DFT results

Crystal & Symmetry & Method & Remark & Energy of mixing from K2Na2SeTe and Cs2Na2SeTe in the P4mm structure [meV/atom] \\
\hline
Cs3KNa4Se2Te2 & I4mm & PBEsol+D3(BJ) & doubtful: it includes the strain energy of another functional's geometry & 5.009 \\